{"compound": "Hf3NbRu2Zn2", "space_group": "I4mm, No. 107", "method": "PET-OMAD-S (machine-learned potential)", "polycrystalline transverse sound velocity [km/s]": 2.208, "Debye temperature from elastic constants [K]": 288.6}
{"compound": "Ba2Mg2Al5Ga", "space_group": "C222, No. 21", "method": "MACE-MPA-0 (machine-learned potential)", "polycrystalline transverse sound velocity [km/s]": 2.679, "Debye temperature from elastic constants [K]": 301.9}
{"compound": "CaNiC2", "space_group": "Amm2, No. 38", "method": "PBEsol", "polycrystalline transverse sound velocity [km/s]": 4.355, "Debye temperature from elastic constants [K]": 623.7}
{"compound": "FeRuGa6", "space_group": "Pmn21, No. 31", "method": "B3LYP", "polycrystalline transverse sound velocity [km/s]": 3.081, "Debye temperature from elastic constants [K]": 392.9}
{"compound": "K2CaZnSTe2", "space_group": "Cm, No. 8", "method": "PBEsol", "polycrystalline transverse sound velocity [km/s]": 1.681, "Debye temperature from elastic constants [K]": 175.2}
{"compound": "Ga2SSe2", "space_group": "Imm2, No. 44", "method": "r²SCAN", "polycrystalline transverse sound velocity [km/s]": 2.233, "Debye temperature from elastic constants [K]": 254.3}
{"compound": "Cu3AlGa2S6", "space_group": "C2/m, No. 12", "method": "PBEsol", "polycrystalline transverse sound velocity [km/s]": 2.304, "Debye temperature from elastic constants [K]": 291.4}
{"compound": "Ti2NiPd2", "space_group": "Cm, No. 8", "method": "PET-OMat-S (machine-learned potential)", "polycrystalline transverse sound velocity [km/s]": 2.192, "Debye temperature from elastic constants [K]": 300.8}
{"compound": "Sr2CaMg6Sb6", "space_group": "P-31m, No. 162", "method": "PET-OMat-S (machine-learned potential)", "polycrystalline transverse sound velocity [km/s]": 2.484, "Debye temperature from elastic constants [K]": 263.1}
{"compound": "InGaAl3N5", "space_group": "Imm2, No. 44", "method": "PBEsol", "polycrystalline transverse sound velocity [km/s]": 4.455, "Debye temperature from elastic constants [K]": 653.7}
{"compound": "CaPbO3 (calcium metaplumbate)", "space_group": "C2/m, No. 12", "method": "PBEsol", "polycrystalline transverse sound velocity [km/s]": 2.016, "Debye temperature from elastic constants [K]": 273.4}
{"compound": "VMoIrCu", "space_group": "Pmmm", "method": "HSE06", "polycrystalline transverse sound velocity [km/s]": 3.008, "Debye temperature from elastic constants [K]": 421.6}
{"compound": "SnSi4C5", "space_group": "P3m1, No. 156", "method": "PBEsol", "polycrystalline transverse sound velocity [km/s]": 5.957, "Debye temperature from elastic constants [K]": 870.0}
{"compound": "Zn4SbPN6", "space_group": "Cm, No. 8", "method": "PBEsol", "polycrystalline transverse sound velocity [km/s]": 3.617, "Debye temperature from elastic constants [K]": 531.3}
{"compound": "Hg3In3As2PSe3", "space_group": "Cm", "method": "PBEsol", "polycrystalline transverse sound velocity [km/s]": 1.753, "Debye temperature from elastic constants [K]": 192.9}
{"compound": "Fe2Cu3", "space_group": "I4/mmm, No. 139", "method": "PBEsol", "polycrystalline transverse sound velocity [km/s]": 2.717, "Debye temperature from elastic constants [K]": 404.3}